Relaxed structures from a DFT study of Fe on Ge's site at the 30° Shockley partial in Ge (Fd-3m)

They can include metastable forms and reference structures, such as a clean host or a free molecule. Learned potentials proposed many of the starting structures, and made any amorphous part.

The defect in the perfect supercell (FeGe575, charge +2, net moment 2 μB), relaxed in r2SCAN:
576
Lattice="20.8635 -19.6703 0 20.8635 19.6703 0 0 0 16.0607" pbc="T T T"
Ge 20.863 -17.215 0.001
Ge 23.182 -16.395 0
Ge 16.228 -13.935 0.001
Ge 23.181 -13.937 0
Ge 18.547 -13.117 0
Ge 25.501 -13.117 -0.001
Ge 11.591 -10.657 0
Ge 18.546 -10.658 0
Ge 25.498 -10.658 -0.002
Ge 13.909 -9.839 0
Ge 20.864 -9.838 0
Ge 13.909 -7.379 0
Ge 20.864 -7.38 -0.001
Ge 9.272 -6.559 0
Ge 16.227 -6.56 0
Ge 23.182 -6.558 -0.001
Ge 9.272 -4.1 0
Ge 16.227 -4.101 0
Ge 23.182 -4.1 -0.001
Ge 30.14 -4.101 0
Ge 37.089 -4.105 -0.001
Ge 4.636 -3.28 0
Ge 11.59 -3.281 -0.001
Ge 18.545 -3.282 -0.001
Ge 25.5 -3.28 -0.002
Ge 4.636 -0.822 0.001
Ge 11.59 -0.822 0
Ge 18.545 -0.823 0
Ge 25.5 -0.822 -0.001
Ge 32.453 -0.81 0.005
Ge 39.409 -0.823 0.002
Ge 0.001 -0.003 0.001
Ge 6.955 -0.002 0
Ge 13.908 -0.004 -0.001
Ge 20.863 -0.004 -0.001
Ge 27.817 -0.002 -0.001
Ge 34.773 -0.002 0.002
Ge 6.954 2.457 0
Ge 13.908 2.457 -0.001
Ge 20.863 2.455 0
Ge 27.817 2.457 0
Ge 34.774 2.46 0.002
Ge 9.273 3.276 -0.001
Ge 16.226 3.274 -0.001
Ge 23.181 3.275 0
Ge 30.134 3.276 0.001
Ge 37.092 3.275 0.001
Ge 9.273 5.737 -0.001
Ge 16.227 5.734 -0.001
Ge 23.181 5.734 0.001
Ge 30.136 5.736 0
Ge 18.545 6.553 0
Ge 25.499 6.554 0
Ge 32.454 6.554 0
Ge 18.545 9.012 -0.001
Ge 25.499 9.012 0.001
Ge 20.863 9.832 0.001
Ge 27.817 9.833 0
Ge 20.863 12.29 0.001
Ge 27.818 12.291 0
Ge 16.223 13.105 0.008
Ge 23.181 13.111 0
Ge 23.181 15.569 0.001
Ge 18.545 16.388 0.002
Ge 19.705 -16.395 2.009
Ge 19.705 -13.937 2.008
Ge 26.659 -13.936 2.007
Ge 15.069 -13.117 2.008
Ge 22.023 -13.117 2.008
Ge 15.069 -10.657 2.007
Ge 22.023 -10.659 2.007
Ge 28.979 -10.656 2.006
Ge 10.431 -9.838 2.007
Ge 17.387 -9.839 2.008
Ge 24.341 -9.838 2.007
Ge 10.432 -7.379 2.007
Ge 17.387 -7.38 2.007
Ge 24.34 -7.38 2.006
Ge 31.3 -7.373 2
Ge 12.75 -6.56 2.007
Ge 19.705 -6.56 2.007
Ge 26.659 -6.557 2.008
Ge 33.623 -6.563 2
Ge 5.795 -4.1 2.008
Ge 12.749 -4.101 2.007
Ge 19.705 -4.101 2.007
Ge 26.659 -4.1 2.006
Ge 33.611 -4.102 2.007
Ge 8.113 -3.28 2.007
Ge 15.068 -3.282 2.007
Ge 22.023 -3.281 2.007
Ge 28.977 -3.28 2.006
Ge 35.93 -3.283 2.007
Ge 1.159 -0.822 2.009
Ge 8.113 -0.821 2.008
Ge 15.067 -0.823 2.007
Ge 22.023 -0.823 2.007
Ge 28.977 -0.821 2.008
Ge 35.932 -0.824 2.01
Ge 3.477 -0.003 2.008
Ge 10.431 -0.002 2.007
Ge 17.385 -0.005 2.007
Ge 24.34 -0.002 2.007
Ge 31.292 0.001 2.013
Ge 38.25 -0.003 2.009
Ge 3.477 2.456 2.008
Ge 10.431 2.457 2.007
Ge 17.386 2.455 2.007
Ge 24.34 2.456 2.008
Ge 31.295 2.461 2.009
Ge 38.251 2.456 2.009
Ge 5.795 3.276 2.007
Ge 12.749 3.275 2.006
Ge 19.704 3.274 2.007
Ge 26.658 3.276 2.007
Ge 33.614 3.276 2.009
Ge 12.749 5.736 2.006
Ge 19.705 5.733 2.007
Ge 26.659 5.734 2.008
Ge 33.614 5.736 2.008
Ge 8.113 6.555 2.006
Ge 15.066 6.552 2.004
Ge 22.022 6.553 2.008
Ge 28.976 6.554 2.008
Ge 15.07 9.013 2.007
Ge 22.023 9.011 2.008
Ge 28.977 9.013 2.008
Ge 10.433 9.837 2.003
Ge 17.387 9.831 2.008
Ge 24.34 9.833 2.008
Ge 17.393 12.289 2.015
Ge 24.34 12.29 2.008
Ge 19.709 13.112 2.01
Ge 26.658 13.111 2.008
Ge 19.705 15.569 2.01
Ge 22.023 16.39 2.009
Ge 20.864 -17.215 4.016
Ge 23.182 -16.395 4.016
Ge 16.228 -13.936 4.016
Ge 23.182 -13.937 4.015
Ge 18.546 -13.117 4.016
Ge 25.5 -13.116 4.014
Ge 11.592 -10.657 4.015
Ge 18.546 -10.659 4.015
Ge 25.5 -10.658 4.014
Ge 13.91 -9.838 4.015
Ge 20.864 -9.839 4.015
Ge 27.818 -9.838 4.013
Ge 13.91 -7.379 4.015
Ge 20.864 -7.381 4.014
Ge 27.819 -7.379 4.013
Ge 9.272 -6.559 4.015
Ge 16.228 -6.56 4.015
Ge 23.182 -6.559 4.015
Ge 30.137 -6.558 4.011
Ge 9.272 -4.101 4.015
Ge 16.227 -4.101 4.015
Ge 23.182 -4.101 4.014
Ge 30.137 -4.1 4.014
Ge 37.09 -4.099 4.016
Ge 4.636 -3.28 4.016
Ge 11.59 -3.281 4.015
Ge 18.545 -3.282 4.014
Ge 25.499 -3.28 4.014
Ge 32.454 -3.28 4.017
Ge 4.636 -0.822 4.016
Ge 11.59 -0.822 4.015
Ge 18.545 -0.823 4.015
Ge 25.499 -0.822 4.015
Ge 32.455 -0.822 4.018
Ge 39.41 -0.823 4.017
Ge 0 -0.003 4.017
Ge 6.954 -0.002 4.015
Ge 13.908 -0.004 4.014
Ge 20.863 -0.004 4.015
Ge 27.817 -0.002 4.015
Ge 34.773 -0.003 4.016
Ge 6.954 2.456 4.015
Ge 13.908 2.456 4.015
Ge 20.863 2.455 4.015
Ge 27.818 2.456 4.015
Ge 34.773 2.456 4.017
Ge 9.272 3.276 4.015
Ge 16.226 3.273 4.013
Ge 23.181 3.275 4.015
Ge 30.135 3.276 4.017
Ge 37.091 3.275 4.016
Ge 9.272 5.735 4.014
Ge 16.228 5.733 4.015
Ge 23.182 5.733 4.016
Ge 30.137 5.736 4.016
Ge 11.59 6.555 4.013
Ge 18.545 6.552 4.015
Ge 25.499 6.554 4.015
Ge 32.455 6.554 4.016
Ge 11.589 9.014 4.012
Ge 18.547 9.01 4.017
Ge 25.5 9.012 4.016
Ge 13.908 9.833 4.012
Ge 20.864 9.832 4.016
Ge 27.817 9.832 4.015
Ge 13.912 12.29 4.019
Ge 20.866 12.289 4.019
Ge 27.818 12.29 4.015
Ge 16.228 13.112 4.017
Ge 23.183 13.112 4.016
Ge 23.182 15.57 4.017
Ge 18.545 16.389 4.017
Ge 19.705 -16.396 6.023
Ge 19.705 -13.937 6.023
Ge 26.659 -13.936 6.021
Ge 15.069 -13.117 6.023
Ge 22.023 -13.117 6.022
Ge 15.069 -10.658 6.023
Ge 22.023 -10.659 6.022
Ge 28.977 -10.657 6.021
Ge 10.432 -9.838 6.023
Ge 17.387 -9.838 6.022
Ge 24.341 -9.839 6.021
Ge 10.431 -7.379 6.023
Ge 17.387 -7.38 6.022
Ge 24.341 -7.38 6.021
Ge 31.295 -7.379 6.02
Ge 12.749 -6.56 6.022
Ge 19.705 -6.559 6.022
Ge 26.659 -6.559 6.021
Ge 33.61 -6.558 6.023
Ge 5.794 -4.101 6.023
Ge 12.749 -4.101 6.022
Ge 19.705 -4.101 6.022
Ge 26.659 -4.101 6.022
Ge 33.613 -4.101 6.026
Ge 8.113 -3.281 6.023
Ge 15.067 -3.282 6.022
Ge 22.023 -3.281 6.022
Ge 28.977 -3.28 6.022
Ge 35.931 -3.282 6.025
Ge 1.16 -0.822 6.024
Ge 8.113 -0.822 6.022
Ge 15.067 -0.823 6.022
Ge 22.023 -0.823 6.022
Ge 28.977 -0.822 6.023
Ge 35.932 -0.823 6.024
Ge 3.477 -0.002 6.023
Ge 10.43 -0.003 6.022
Ge 17.385 -0.005 6.021
Ge 24.34 -0.003 6.022
Ge 31.295 -0.003 6.025
Ge 38.25 -0.004 6.024
Ge 3.478 2.456 6.023
Ge 10.43 2.455 6.022
Ge 17.387 2.454 6.021
Ge 24.34 2.455 6.023
Ge 31.296 2.456 6.024
Ge 38.251 2.455 6.024
Ge 5.795 3.276 6.022
Ge 12.748 3.274 6.022
Ge 19.704 3.273 6.022
Ge 26.658 3.275 6.022
Ge 33.614 3.275 6.024
Ge 12.748 5.733 6.021
Ge 19.705 5.732 6.023
Ge 26.659 5.734 6.023
Ge 33.614 5.734 6.023
Ge 8.113 6.554 6.021
Ge 15.066 6.551 6.021
Ge 22.022 6.553 6.023
Ge 28.977 6.553 6.023
Ge 15.069 9.01 6.021
Ge 22.023 9.011 6.024
Ge 28.978 9.012 6.024
Ge 10.432 9.833 6.021
Ge 17.385 9.831 6.023
Ge 24.34 9.832 6.023
Ge 17.388 12.289 6.025
Ge 24.341 12.29 6.024
Ge 19.705 13.111 6.024
Ge 26.658 13.111 6.023
Ge 19.705 15.57 6.025
Ge 22.023 16.39 6.024
Ge 20.864 -17.215 8.03
Ge 23.182 -16.395 8.03
Ge 16.228 -13.937 8.03
Ge 23.182 -13.937 8.029
Ge 18.546 -13.117 8.03
Ge 25.499 -13.117 8.029
Ge 11.591 -10.658 8.031
Ge 18.546 -10.659 8.03
Ge 25.5 -10.659 8.028
Ge 13.909 -9.839 8.03
Ge 20.864 -9.839 8.029
Ge 27.818 -9.838 8.029
Ge 13.909 -7.38 8.03
Ge 20.863 -7.381 8.03
Ge 27.818 -7.38 8.028
Ge 9.271 -6.56 8.03
Ge 16.227 -6.56 8.03
Ge 23.181 -6.559 8.027
Ge 30.136 -6.559 8.029
Ge 9.271 -4.101 8.03
Ge 16.227 -4.101 8.03
Ge 23.182 -4.101 8.029
Ge 30.136 -4.101 8.031
Ge 37.09 -4.101 8.034
Ge 4.636 -3.28 8.031
Ge 11.589 -3.282 8.03
Ge 18.545 -3.282 8.03
Ge 25.499 -3.28 8.029
Ge 32.454 -3.284 8.036
Ge 4.636 -0.822 8.03
Ge 11.589 -0.823 8.03
Ge 18.545 -0.823 8.03
Ge 25.499 -0.822 8.03
Ge 32.456 -0.824 8.033
Ge 39.409 -0.823 8.032
Ge 0 -0.003 8.031
Ge 6.954 -0.003 8.03
Ge 13.907 -0.005 8.03
Ge 20.863 -0.004 8.03
Ge 27.817 -0.003 8.03
Ge 34.773 -0.004 8.032
Ge 6.954 2.456 8.03
Ge 13.908 2.455 8.03
Ge 20.864 2.455 8.03
Ge 27.818 2.456 8.031
Ge 34.774 2.455 8.031
Ge 9.272 3.275 8.029
Ge 16.226 3.271 8.029
Ge 23.181 3.275 8.03
Ge 30.135 3.274 8.031
Ge 37.091 3.275 8.031
Ge 9.272 5.734 8.029
Ge 16.229 5.729 8.027
Ge 23.182 5.733 8.031
Ge 30.137 5.734 8.032
Ge 11.59 6.553 8.029
Ge 18.545 6.551 8.03
Ge 25.499 6.554 8.03
Ge 32.455 6.553 8.03
Ge 11.589 9.012 8.03
Ge 18.547 9.01 8.03
Ge 25.5 9.012 8.031
Ge 13.908 9.83 8.028
Ge 20.863 9.831 8.031
Ge 27.817 9.832 8.03
Ge 13.911 12.287 8.027
Ge 20.864 12.289 8.031
Ge 27.817 12.291 8.031
Ge 16.226 13.11 8.033
Ge 23.181 13.112 8.031
Ge 23.181 15.569 8.031
Ge 18.544 16.388 8.033
Ge 19.705 -16.396 10.038
Ge 19.705 -13.937 10.037
Ge 26.659 -13.937 10.036
Ge 15.069 -13.118 10.038
Ge 22.023 -13.117 10.037
Ge 15.069 -10.659 10.038
Ge 22.022 -10.659 10.037
Ge 28.978 -10.658 10.035
Ge 10.431 -9.838 10.038
Ge 17.387 -9.839 10.037
Ge 24.341 -9.838 10.035
Ge 10.431 -7.379 10.038
Ge 17.387 -7.381 10.037
Ge 24.338 -7.381 10.036
Ge 31.297 -7.376 10.039
Ge 12.749 -6.56 10.038
Ge 19.705 -6.56 10.037
Ge 26.656 -6.558 10.032
Ge 33.622 -6.57 10.046
Ge 5.795 -4.101 10.038
Ge 12.749 -4.101 10.038
Ge 19.704 -4.101 10.037
Ge 26.658 -4.101 10.037
Ge 33.611 -4.109 10.047
Ge 8.113 -3.281 10.038
Ge 15.067 -3.282 10.038
Ge 22.022 -3.282 10.037
Ge 28.976 -3.281 10.038
Ge 35.929 -3.286 10.044
Ge 1.159 -0.823 10.038
Ge 8.113 -0.822 10.037
Ge 15.067 -0.823 10.038
Ge 22.022 -0.823 10.037
Ge 28.976 -0.822 10.038
Ge 35.932 -0.826 10.04
Ge 3.477 -0.003 10.038
Ge 10.431 -0.004 10.037
Ge 17.385 -0.005 10.037
Ge 24.34 -0.003 10.037
Ge 31.294 -0.006 10.038
Ge 38.249 -0.004 10.039
Ge 3.477 2.455 10.037
Ge 10.431 2.455 10.037
Ge 17.386 2.455 10.038
Ge 24.34 2.456 10.038
Ge 31.296 2.456 10.04
Ge 38.251 2.454 10.038
Ge 5.795 3.275 10.037
Ge 12.748 3.273 10.037
Ge 19.704 3.274 10.037
Ge 26.658 3.276 10.038
Ge 33.614 3.274 10.038
Ge 12.749 5.733 10.037
Ge 19.705 5.732 10.039
Ge 26.658 5.734 10.038
Ge 33.614 5.734 10.039
Ge 15.068 6.545 10.035
Ge 8.113 6.554 10.036
Ge 22.022 6.553 10.038
Ge 28.976 6.554 10.038
Ge 15.072 9.003 10.03
Ge 22.023 9.011 10.04
Ge 28.977 9.013 10.038
Ge 10.432 9.834 10.039
Ge 17.385 9.829 10.038
Ge 24.34 9.832 10.038
Ge 17.387 12.287 10.038
Ge 24.34 12.29 10.039
Ge 19.705 13.11 10.04
Ge 26.657 13.111 10.038
Ge 19.703 15.568 10.04
Ge 22.022 16.389 10.04
Ge 20.863 -17.216 12.046
Ge 23.182 -16.396 12.045
Ge 16.228 -13.936 12.046
Ge 23.181 -13.937 12.045
Ge 18.547 -13.118 12.045
Ge 25.5 -13.117 12.044
Ge 11.591 -10.657 12.046
Ge 18.546 -10.659 12.045
Ge 25.497 -10.659 12.044
Ge 13.909 -9.839 12.045
Ge 20.864 -9.839 12.044
Ge 27.818 -9.838 12.043
Ge 13.909 -7.38 12.045
Ge 20.863 -7.38 12.045
Ge 27.809 -7.381 12.041
Ge 9.272 -6.559 12.045
Ge 16.227 -6.561 12.045
Ge 23.182 -6.559 12.044
Ge 30.133 -6.564 12.049
Ge 9.272 -4.1 12.045
Ge 16.227 -4.102 12.045
Ge 23.181 -4.101 12.045
Ge 30.139 -4.104 12.045
Ge 4.636 -3.281 12.046
Ge 11.59 -3.282 12.045
Ge 18.545 -3.282 12.045
Ge 25.499 -3.281 12.045
Ge 4.636 -0.822 12.045
Ge 11.59 -0.822 12.045
Ge 18.545 -0.823 12.045
Ge 25.499 -0.822 12.045
Ge 32.455 -0.821 12.049
Ge 39.408 -0.825 12.047
Ge 0.001 -0.004 12.046
Ge 6.954 -0.003 12.045
Ge 13.908 -0.004 12.045
Ge 20.863 -0.004 12.045
Ge 27.817 -0.003 12.046
Ge 34.772 -0.005 12.047
Ge 6.954 2.456 12.045
Ge 13.908 2.456 12.045
Ge 20.863 2.455 12.046
Ge 27.817 2.456 12.046
Ge 34.773 2.457 12.047
Ge 9.272 3.274 12.044
Ge 16.226 3.273 12.045
Ge 23.181 3.275 12.045
Ge 30.135 3.275 12.046
Ge 37.092 3.274 12.046
Ge 9.272 5.734 12.044
Ge 16.227 5.733 12.045
Ge 23.181 5.734 12.046
Ge 30.136 5.735 12.046
Ge 11.59 6.554 12.044
Ge 18.545 6.553 12.046
Ge 25.499 6.554 12.045
Ge 32.454 6.553 12.045
Ge 11.594 9.016 12.046
Ge 18.545 9.011 12.048
Ge 25.499 9.012 12.046
Ge 13.914 9.835 12.034
Ge 20.862 9.831 12.046
Ge 27.817 9.832 12.045
Ge 20.862 12.289 12.047
Ge 27.817 12.291 12.046
Ge 16.211 13.1 12.045
Ge 23.181 13.111 12.046
Ge 23.181 15.569 12.046
Ge 18.541 16.386 12.048
Ge 37.084 -4.109 12.053
Ge 32.46 -3.288 12.061
Ge 13.881 12.294 12.085
Ge 28.974 -10.657 14.05
Ge 31.295 -9.823 14.049
Ge 31.333 -7.357 14.043
Ge 19.706 -16.396 14.054
Ge 19.704 -13.937 14.053
Ge 26.657 -13.936 14.052
Ge 15.069 -13.117 14.053
Ge 22.024 -13.117 14.053
Ge 15.068 -10.658 14.053
Ge 22.022 -10.659 14.052
Ge 10.431 -9.838 14.053
Ge 17.387 -9.839 14.053
Ge 24.342 -9.838 14.052
Ge 10.431 -7.379 14.053
Ge 17.387 -7.38 14.053
Ge 24.339 -7.38 14.052
Ge 12.749 -6.56 14.053
Ge 19.705 -6.56 14.052
Ge 26.66 -6.557 14.051
Fe 33.615 -6.559 14.053
Ge 5.795 -4.1 14.053
Ge 12.749 -4.101 14.053
Ge 19.704 -4.101 14.053
Ge 26.66 -4.099 14.052
Ge 33.605 -4.144 14.07
Ge 8.113 -3.281 14.053
Ge 15.068 -3.283 14.053
Ge 22.022 -3.281 14.052
Ge 28.98 -3.282 14.053
Ge 35.917 -3.286 14.057
Ge 1.158 -0.823 14.054
Ge 8.113 -0.821 14.053
Ge 15.068 -0.823 14.053
Ge 22.023 -0.823 14.053
Ge 28.976 -0.823 14.053
Ge 35.931 -0.82 14.056
Ge 3.478 -0.003 14.053
Ge 10.431 -0.003 14.053
Ge 17.386 -0.005 14.053
Ge 24.34 -0.003 14.052
Ge 31.294 -0.003 14.054
Ge 38.252 -0.005 14.055
Ge 3.476 2.456 14.053
Ge 10.431 2.457 14.053
Ge 17.386 2.455 14.053
Ge 24.34 2.456 14.053
Ge 31.295 2.459 14.054
Ge 38.249 2.456 14.054
Ge 5.796 3.275 14.053
Ge 12.749 3.275 14.052
Ge 19.704 3.274 14.053
Ge 26.657 3.276 14.053
Ge 33.613 3.275 14.054
Ge 12.75 5.737 14.052
Ge 19.704 5.733 14.054
Ge 26.658 5.735 14.054
Ge 33.614 5.736 14.054
Ge 8.115 6.552 14.051
Ge 15.067 6.555 14.052
Ge 22.022 6.553 14.053
Ge 28.976 6.554 14.053
Ge 15.063 9.017 14.05
Ge 22.022 9.012 14.054
Ge 28.977 9.013 14.053
Ge 17.383 9.833 14.054
Ge 24.34 9.832 14.053
Ge 17.38 12.293 14.055
Ge 24.34 12.29 14.054
Ge 19.702 13.11 14.054
Ge 26.658 13.111 14.053
Ge 19.703 15.568 14.055
Ge 22.022 16.389 14.054
Ge 30.142 -6.561 16.046
Ge 13.893 12.316 16.026
Ge 27.82 -9.836 16.059
Ge 27.816 -7.379 16.058
Ge 32.457 -3.272 16.058
Ge 11.591 6.558 16.058
Ge 11.594 9.021 16.054
Ge 13.91 9.849 16.058
